4H-SiC [P63mc], -3.6% biaxial strain in the (0001) plane, other dimensions held by GGA-PBE → average electron effective mass 0.35 m₀; vs lab value: unstrained SiC (4H, P63mc): electron mass 0.36 m_e (conductivity)
Se2S [C2], (001) biaxial strain, ε_∥ = -3%, ε_⊥ = 0 by PBE+D3(BJ) → lowest optical phonon frequency at Γ (imaginary shown as negative) 135.4 cm^-1
ThPt2Ge2 [P4/nmm] by PET-OMat-S (machine-learned potential) → Voigt–Reuss–Hill shear modulus 23.49 GPa, VRH-averaged elastic modulus E 66.82 GPa, elastic modulus C11 179.5 GPa, elastic modulus C12 114.1 GPa, elastic modulus C13 130.1 GPa, elastic modulus C33 185.7 GPa
wurtzite GaN [P63mc], +0.5% uniaxial strain along [11-20] by GGA-PBEsol → strain-induced change in total energy 0.270 meV/atom, applied uniaxial stress (σ > 0 for tension) 1.422 GPa